Calculated properties

- In3GaSe3S, sheet, -2.4% biaxial strain in its plane: HSE06@PBE (remark: doubtful) electron affinity 3.54 eV